- Ba2Sr4ZrO8 (I4/mmm, no. 139): SevenNet-0 (machine-learned potential) transverse speed of sound in a polycrystal 2.936 km/s, elastic Debye temperature 364.3 K
- TaNbV2O10 (Amm2): WC volume 15.3 Å³/atom
- Ta2Nb2CN (P3m1, no. 156), -2% biaxial strain in the (0001) plane: PET-MAD-S 1.6 (machine-learned potential) volume 13.4 Å³/atom
- SnGeSb2S5 (R3m, no. 160): rVV10 lattice constant a 3.953 Å, lattice constant c 50.07 Å, density 4.375 g/cm³, mean distance to the nearest neighbour 2.694 Å
- KSnH (P21/m): PBEsol bulk modulus 16 GPa
- ordered Cd0.5Mg0.5S0.25Te0.75 (P3m1, no. 156): r2SCAN+SOC hole mass (harmonic mean over directions) 0.307 m_e
- AgSeO4 (P-1), on the lattice of AgSO4: OFR2 density of states within about 0.4 eV of the Fermi level 0.348 states/eV per atom
- Mo7Au (P4/mmm, no. 123): r²SCAN density 11.36 g/cm³, mean distance to the nearest neighbour 2.712 Å, lattice constant a 6.284 Å, lattice constant c 3.216 Å, mean distance from the Mo site to its first shell of neighbours 2.864 Å